[r²SCAN+D4] (001) cubic AlAg surface in Fd-3m, #227, slab thickness = 4.0 Å (remark: doubtful: the k-mesh, or the interpolation on it, may be too coarse): WF = 4.17 eV
[r²SCAN] RuIrCu, (101) film, about 10 Å thick, with Ni for the outermost Cu: WF = 4.74 eV
[HSE] (010) monoclinic Au2La3As4 surface in C2/m, #12, slab thickness = 8.4 Å: WF = 4.11 eV
[HISS] (101) tetragonal Sn2Pd4La surface in I4/mcm, #140, slab thickness = 14.6 Å: WF = 4.08 eV
[GGA-PBEsol] (11-20) rhombohedral BiSnNi surface in R-3m, #166, slab thickness = 8.5 Å: WF = 4.38 eV
[GGA-PBEsol] Rh2Ga2Ge in P-3m1, (10-10) surface, 10.7 Å film: WF = 4.64 eV
[r²SCAN] (110) cubic CuPdYLa surface in F-43m, #216, slab thickness = 7.5 Å: WF = 2.97 eV
[vdW-DF-cx] (010) orthorhombic CuPdSr2As4 surface in Amm2, #38, slab thickness = 11.0 Å: WF = 3.33 eV